First-principles data

We ran r2SCAN on Sc5ZnIn3 (P63/mcm) and found that its plasma frequency ω_p is 1.68 eV, its root mean square (RMS) electron velocity on the Fermi surface is 1.78 ×10⁵ m/s, its ρλ is 34.9 ×10⁻¹⁶ Ω m², its minimum plasma frequency is 1.55 eV, its maximum Drude plasma frequency is 1.92 eV and its ρλ product along the best axis is 28.6 ×10⁻¹⁶ Ω m². When RhBa2C2 (P-3m1) is calculated with r2SCAN, the plasma frequency ω_p is 3.22 eV, the root mean square (RMS) electron velocity on the Fermi surface is 3.29 ×10⁵ m/s, the ρλ is 18.0 ×10⁻¹⁶ Ω m², the minimum plasma frequency is 2.28 eV, the maximum Drude plasma frequency is 4.55 eV and the ρλ product along the best axis is 10.3 ×10⁻¹⁶ Ω m².